Calculated properties

r2SCAN gives a Ga atom (bonded to 4 O; 3.28 Å from the defect) at interstitial H (charge -1; as H on metal; nearest metals Ga at 1.6 Å, Zn at 2.9 Å, Ga at 3.2 Å, In at 3.2 Å and Ga at 3.3 Å) in amorphous InGaZnO4 (remark: not checked against measurements; a learned potential made the glass; usually not the lowest form at this charge; without the cell's charged background, about 0.2 eV higher per unit of positive charge; with the core hole its sign may differ) an initial-state Ga 1s binding-energy shift (relative to its element's mean in the defect-free film) of 0.05 eV and an initial-state Ga 1s binding-energy shift (relative to the same atom without the defect) of 0.08 eV.